Simulation summary

triclinic AsTeS₂ in P1 was studied in DFT (PBEsol), where its formation energy equals -0.01 eV/atom.